First-principles data

Formula  Symmetry  Method  Electronic density of states near the Fermi level (within about 0.4 eV) [states/eV per atom]
MgMo2Si2  #127  HSE06  0.081